First-principles data

r2SCAN+rVV10 predicts that a surface Al atom (bonded to 5 O, and to F of the adsorbate; 0.9 Å below the adsorbate-free surface's top heavy atom) beside reacted PF5 (split into F4HOP (with OH from the slab, with no bond to the surface) and F (on Al)) on hydroxylated α-Al$_2$O$_3$(0001) (15.3 bridging OH/nm²) (at a coverage of 0.73/nm²) (remark: other products may be lower) has a shortest Al–O bond of 1.80 angstrom, a longest Al-O bond distance of 1.94 angstrom and an Al–F(ads) bond length of 1.79 angstrom.